Calculations on delafossite AuAlO2 (space group R-3m) (P = 1.5 GPa) with DFT-PBEsol (remark: doubtful) yield a density of electronic states g(E) within roughly 0.2 eV on either side of the Fermi level of 0.057 states/eV per atom. Calculations on PtNi3Si4 (space group Pm) (under biaxial strain of -0.5% in the (001) plane) with DFT-r2SCAN yield a density of electronic states g(E) within roughly 0.2 eV on either side of the Fermi level of 0.252 states/eV per atom. With DFT-r2SCAN, we obtain for Ag4InBi (space group P-6m2) a density of electronic states g(E) within roughly 0.2 eV on either side of the Fermi level of 0.281 states/eV per atom. With DFT (LDA), we obtain for Fe5Co4Pd (space group P4/mmm) a density of electronic states g(E) within roughly 0.2 eV on either side of the Fermi level of 0.810 states/eV per atom, a spin polarization P close to the Fermi level of -64.72 % and a maximum site-projected spin moment of 2.787 Bohr magnetons.